compound; symmetry; method; minimum direct band gap in r2SCAN (starting point of the model) [eV]
RbNbO2; P63/mmc; DFT-r2SCAN; 1.66
Ga2Se5; #4; DFT-r2SCAN; 1.51
Pt3Nb2Se8; #55; DFT-r2SCAN; 0.75
Pb2CsBr5; #65; DFT-r2SCAN; 2.26
HgCuSCl; #51; DFT-r2SCAN; 1.13
Zr2NbO2N3; Cmcm; DFT-r2SCAN; 1.75
GeP4Br4; F-43m; DFT-r2SCAN; 1.74
LiCaAs; Pnma; DFT-r2SCAN; 1.55
Hg2In4SeS7; R3m; DFT-r2SCAN; 0.84
Na5C2N7; #139; DFT-r2SCAN; 3.33
potassium borohydride; #156; DFT-r2SCAN; 6.88
CaSnSiO5; C2/c; DFT-r2SCAN; 4.39
GaKSbH; #156; DFT-r2SCAN; 1.20
MoAsTe; #194; DFT-r2SCAN; 0.81
Li3N; P6/mmm; DFT-r2SCAN; 1.69
MgCu2Na2Te3; #186; DFT-r2SCAN; 1.14